{"compound": "hexagonal La2O3", "space_group": "P-3m1, #164", "system": "strontium replacing lanthanum neighboring zirconium replacing lanthanum, charge 0, atom: Sr with 7 O at 2.42 to 2.97 Å, part of the defect", "method": "HSE06 ΔSCF on r2SCAN geometries", "remark": "such values missed their lab check, which had only other elements", "Sr 3d BE shift referenced to the strontium-on-lanthanum defect with charge -1 [eV]": 0.29}
{"compound": "monoclinic ZrO2", "space_group": "P21/c", "system": "Sr on Zr's site next to Ta on Zr's site, charge -1, atom: Sr with 7 O at 2.29 to 2.47 Å, part of the defect", "method": "r2SCAN ΔSCF", "remark": "such values missed their lab check, which had only other elements", "Sr 3d BE shift referenced to the strontium-on-zirconium defect with charge -2 [eV]": 0.27, "Sr 3d BE shift due to initial-state effects, relative to the Sr-on-Zr defect at q = -2 [eV]": 0.27, "final-state screening term in ΔE_B(Sr 3d) relative to Sr_Zr(q = -2) [eV]": 0.00}